Simulation summary

According to r2SCAN meta-GGA, the (301̄) face of Fe7 Ni3 (space group C2/m) has a specific surface energy of 2.3 J/m².
At the r2SCAN+U level, the (021) face of Mn1 Ni7 O48 Ta16 (space group C2/m) shows a specific surface energy of 1.7 J/m².
According to r2SCAN meta-GGA, the (1-31) surface of Ti7Ta8CoC16 (space group P-1) (no spin) has a specific surface energy of 1.6 J/m².
At the r2SCAN meta-GGA level, the (112̄2) face of Si2 Y1 (space group P6/mmm) shows a specific surface energy of 0.7 J/m².